DFT results

Compound; Space group; Case; Theory; Remark; Result
gaseous HfF3(NMe2); -; name: (dimethylamido)trifluorohafnium; ωB97M-V//ωB97X-D3(BJ); not checked against measurements; "IP_vert 9.09 eV; electron affinity E(optimized neutral) − E(optimized anion) 0.06 eV; vertical detachment energy of the anion 1.61 eV"
amorphous Si3N4 with 4.3 NH2 and 4.3 NH per nm²; -; "reaction N-H* + MoCl5 → N-MoCl4* + HCl at a full inhibitor layer of benzoic acid (bound by PhCOOH + NH2* → C7H5O2* + NH3; 4.3 per nm²), 1.16 nm² cell"; r2SCAN+rVV10; "not checked against measurements; its edge-sharing tetrahedra may be unusually reactive; one patch of a glass that a learned potential made; the by-product is still bonded; the slab has a lower form"; ΔE (separated reactants → intermediate with by-product still attached) 1.51 eV
otherwise H-passivated Si(001)-(2×1) surface; -; band of the bend of GeH bonded to Ge and two Si (2 modes per cell) at the reacting site after the step NH3(g) → NH2* + H* (at the two atoms of one dimer (bare Ge and bare Ge)), in-plane cell area of 2.4 nm²; rev-vdW-DF2; "not checked against measurements; the product may have lower forms"; surface-normal component of the infrared intensity per cell 19 km/mol
cyclic C(CH2CH3)(O)CHCHCHCHCH adsorbed on the Ru(0001) surface; -; -; rev-vdW-DF2; -; "shortest interfacial O–Ru bond, adsorbate O to surface Ru 1.96 angstrom; shortest interfacial C–Ru bond, adsorbate C to surface Ru 2.16 angstrom; longest carbon-carbon bond length in the adsorbate 1.55 angstrom; C–O bond distance in the adsorbate 1.43 angstrom"
non-crystalline In-Zn oxide of metal composition In:Zn = 1:1; -; "In atom (bonded to 6 O; 3.68 Å from the defect) at interstitial H (charge -1; as H on metal; nearest metals Zn at 1.7 Å, In at 1.9 Å, Zn at 2.5 Å, Zn at 3.2 Å and In at 3.3 Å)"; HSE06 on r2SCAN geometries; "such values missed their lab check, which had only other elements; a learned potential made the glass; usually not the lowest form at this charge; the sign means little, as η is near 1"; ¹¹⁵In NQCC (C_Q) -225 MHz
amorphous phase of InGaZnO4 (3 K/ps quench); -; "nearest metal to an H on metal at an O vacancy holding one H (charge -1; with two electrons trapped on metals)"; LAK on r2SCAN geometries; "such values missed their lab check; a learned potential made the glass; some sites may ionize in a larger cell; most sites are probably less stable than at charge +1"; "site-averaged magnitude of the ⁶⁷Zn NMR quadrupolar coupling C_Q (7 such Zn sites) 24.6 MHz; min abs(C_Q) of ⁶⁷Zn over 7 sites where the atom is Zn 14.7 MHz; largest absolute ⁶⁷Zn quadrupole coupling constant C_Q among 7 sites occupied by Zn 38.3 MHz; standard deviation (1σ) of the magnitude of the ⁶⁷Zn quadrupolar coupling constant C_Q over 7 Zn sites 9.4 MHz"
hydroxylated α-cristobalite SiO2(101) with 4.9 single silanols per nm²; -; etch step F2(g) → F (near the surface, with no covalent bond to it) + F (on the site's own Si), with none of the surface's bonds parted, where F isn't free, but shares its unpaired electron with O, 2.1 Å away (the first reaction of F2 near the Si-O back bond of (*O)3SiF), surface area of 1.63 nm² per cell; r2SCAN+rVV10; -; "Bader charge of the reacting Si atom at the transition state 3.38 e; Bader charge of the reacting O atom at the transition state -1.61 e"
titanium monosilicide; Pnma; randomly placed Si atoms on Ti sites, 6% of Ti sites, equivalent to 3.1 per 100 total lattice sites, no thermal vibrations, isotropic average; r2SCAN + Kubo-Greenwood on PBEsol geometries; "not checked against measurements; may be somewhat high, as the method gives the perfect crystal a resistivity too; the host has few or slow carriers, so it may be off severalfold"; "residual resistivity ρ0 138 μΩ·cm; residual resistivity per unit defect concentration 44 μΩ cm per % of sites"
the reaction Ti(CH3)CpCl2* + H* → TiCpCl2* + CH4* on Al-terminated Al3Ti(110); -; -; optB88-vdW//rev-vdW-DF2; "the same calculation in rev-vdW-DF2 missed its lab check; the barrier may be far too high, as the path may not begin at the reactant's lowest pose"; barrier height from the separately adsorbed reactants 0.94 eV
isolated system of one neutral hydrogen atom and one neutral strontium atom; -; energies in the center-of-mass system, collision at zero impact parameter, lowest state found; scalar-relativistic MP2; "not checked against measurements; less sure, as one determinant describes the pair poorly"; apsis of the collision at 30 eV 0.776 angstrom
gaseous Ru(cod)(CO)3; -; name: tricarbonyl(1,5-cyclooctadiene)ruthenium; ωB97M-V//ωB97X-D3(BJ); -; "C 2p character of the vertically ionized orbital 40 %; Ru 4d character of the vertically ionized orbital 37 %; C 2s character of the vertically ionized orbital 10 %; O 2p character of the vertically ionized orbital 5 %; H 1s character of the vertically ionized orbital 5 %; hole-orbital RMS radius (vertical ionisation) 1.9 angstrom"
amorphous In-Ga-Zn oxide (In:Ga:Zn = 2:1:3); -; "O atom (bonded to 1 In and 3 Zn; 3.55 Å from the defect) at interstitial H (charge -1; as a hydroxyl; nearest metals Ga at 2.4 Å, Zn at 2.5 Å, Zn at 2.5 Å, In at 2.5 Å and Zn at 2.6 Å)"; r²SCAN; "such values missed their lab check; a learned potential made the glass; it may ionize in a larger cell; metals trap two of the electrons, and in HSE06 such forms are almost never as stable as charge +1; includes a lasting rearrangement of the glass"; "¹⁷O quadrupole coupling constant (C_Q) -2.46 MHz; EFG asymmetry parameter η 0.53"
non-crystalline In-Zn oxide of metal composition In:Zn = 1:2; -; "H atom (neighbours Zn at 1.66 Å (which has 3 O), Zn at 1.80 Å (4 O); nearest O at 2.38 and 2.61 Å) at interstitial H (charge 0; as H on metal; nearest metals Zn at 1.7 Å, Zn at 1.8 Å, Zn at 2.5 Å, Zn at 3.1 Å and In at 3.3 Å)"; LAK on r2SCAN geometries; "a learned potential made the glass; the structure isn't a minimum in HSE06; this form is never the stable one in HSE06"; site-projected s spin magnetisation (PAW sphere) 0.077 electrons
wurtzite gallium mononitride; -; Ni(Ga) defect, charge 0, spin 3/2, about C3v symmetry, nucleus: Ga with 4 N at 1.94 to 1.96 Å, 3.17 Å from the atom with the most spin, mean of 3 alike, the higher in isotropic coupling's size of 2 such; PBEsol on HSE06 geometries; -; "⁶⁹Ga quadrupole coupling constant 3.38 MHz; net unpaired spin inside the atomic Voronoi polyhedron 0.008 electrons"
gas-phase reaction C6H5NH2 + Si(NH2)4 → NH3 + Si(NH2)3(NHC6H5); -; "second reactant: a molecular model of an amino group; surface modeled: silicon nitride"; ωB97M-V//ωB97X-D3(BJ); -; "Eckart transmission coefficient for the highest-energy transition state at 100 °C 2.2; Eckart transmission coefficient for the highest-energy transition state at 200 °C 1.6; Eckart transmission coefficient for the highest-energy transition state at 300 °C 1.4; Eckart transmission coefficient for the highest-energy transition state at 400 °C 1.3"
non-crystalline In-Zn oxide of metal composition In:Zn = 2:1; -; "In atom (neighbours O at 2.13, 2.17, 2.18 and 2.18 Å; nearest metal Zn at 3.11 Å; 2.03 Å from the defect) with the most spin in its sphere at an O vacancy holding one H (charge 0; as H on metal; the missing O was bonded to 2 In and 1 Zn; nearest metals In at 2.0 Å, In at 2.0 Å, Zn at 3.0 Å, Zn at 3.3 Å and In at 3.7 Å)"; LAK on r2SCAN geometries; "not checked against measurements; a learned potential made the glass; it may ionize in a larger cell; the isotropic part lacks core polarization; this form is never the stable one in HSE06"; "isotropic ¹¹⁵In HFCC 4617 MHz; A_min(¹¹⁵In) (hyperfine principal value of smallest magnitude) 4520 MHz; A_mid(¹¹⁵In) (hyperfine principal value of intermediate magnitude) 4527 MHz; principal ¹¹⁵In hyperfine coupling constant of greatest magnitude 4804 MHz"
non-crystalline In-Zn oxide of metal composition In:Zn = 1:5; -; "10 O atoms (those within 4 Å of the defect) at an O vacancy holding one H (charge -1; as H on metal; the missing O was bonded to 3 In; nearest metals In at 2.1 Å, In at 2.1 Å, In at 2.3 Å, In at 3.5 Å and Zn at 3.5 Å)"; r²SCAN; "not checked against measurements; a learned potential made the glass; it may ionize in a larger cell; metals trap two of the electrons, and in HSE06 such forms are almost never as stable as charge +1; without the cell's charged background, about 0.2 eV higher per unit of positive charge"; average initial-state O 1s core-level binding energy shift relative to the same atoms in the defect-free structure -0.08 eV
Nb5Ge3; P63/mcm; r2SCAN structure; HSE06 + Boltzmann transport with a constant mean free path; not checked against measurements; "transverse orbital magnetoresistance Δρ/ρ at Bλ = 100 T nm (averaged over three axes) 4.5 %; transverse orbital magnetoresistance Δρ/ρ at Bλ = 1000 T nm (averaged over three axes) 81 %; orbital Δρ/ρ (B ∥ I, three-axis average, Bℓ = 100 T nm) 2.3 %; orbital Δρ/ρ (B ∥ I, three-axis average, Bℓ = 1000 T nm) 41 %"
non-crystalline In-Ga oxide of metal composition In:Ga = 1:2; -; O atom (bonded to 1 In and 2 Ga at 1.88 to 2.06 Å), sample 1, generated by quenching, no defect introduced; HSE06 on r2SCAN geometries; "such values missed their lab check; a learned potential made the glass"; ¹⁷O quadrupole coupling constant (C_Q) 4.30 MHz
S substituting for Ru at the Σ3 (112)[1-10] symmetric tilt grain boundary in CsCl-type RuAl; -; 1.15 solute atoms per nm²; r²SCAN; not checked against measurements; energy of segregation from the same kind of site in bulk RuAl to the most stable site (negative if bound) -0.97 eV
electron-impact cracking of FCN gas to CF⁺ + N + 2e⁻; -; parent molecule: cyanogen fluoride; PBE0-D3(BJ)//ωB97X-D3(BJ); -; 0 K thermochemical limit for the reaction 16.67 eV
borophosphosilicate glass (Si28B6P4O75, B:P:Si = 3:2:14); -; one Ar atom, one cell's bottleneck, 7 Si/1 B/3 P/11 O ring, center 2.36 Å from nearest pristine-glass atom, min. contact 2.69 Å (Ar–O); transition-state theory on r2SCAN+rVV10; "not checked against measurements; the glass is a bond-switching model; uncertain by an order of magnitude or more; a real film may be far more permeable"; "decadic logarithm of the gas permeability coefficient in mol·m⁻¹·s⁻¹·Pa⁻¹ for that cell at infinite dilution and 25 °C -26.0; decadic logarithm of the gas permeability coefficient in mol·m⁻¹·s⁻¹·Pa⁻¹ for that cell at infinite dilution and 200 °C -21.5; decadic logarithm of the gas permeability coefficient in mol·m⁻¹·s⁻¹·Pa⁻¹ for that cell at infinite dilution and 400 °C -19.1; decadic logarithm of the gas permeability coefficient in mol·m⁻¹·s⁻¹·Pa⁻¹ for that cell at infinite dilution and 900 °C -16.7"
C-substituted O site in an a-Ta2O5 stack with TiN(001) electrodes on both sides and 5.2 more O per square nanometre; -; electrode surface layer at interface 1, local coordination 1×Ta + 1×Ti, areal concentration 8.6×10¹³ cm⁻²; r²SCAN; "one site in one model; the defect moves or rebonds away from this site; includes a wider rearrangement of the stack; only its sign was checked against measurements"; electron Schottky barrier shift (positive if the effective work function rises) 0.02 eV
gaseous SiCl2(PMe3)⁺; -; doublet, cation of: dichloro(trimethylphosphine)silicon; ωB97X-D3(BJ); -; "distance from the silicon centre to a ligand chlorine atom 2.020 angstrom; R_Si–P 2.271 angstrom; angle subtended at Si by two Cl atoms 113 °; Cl-Si-P bond angle 104 °"